Zr$_{2}$Si$_{2}$TeSe (P4mm); r2SCAN meta-GGA; second-order elastic constant C$_{44}$ 38.18 GPa; ν$_{H}$ 0.150; polycrystalline longitudinal elastic wave velocity v$_{l}$ 4.178 km s⁻¹; transverse wave speed c$_{T}$ in a polycrystalline solid 2.681 km s⁻¹; Debye temperature derived from elastic moduli 317.2 K
Sn$_{2}$HfSiO$_{6}$ (R3); DFT-LDA; m$_{e}$* 0.99 mₑ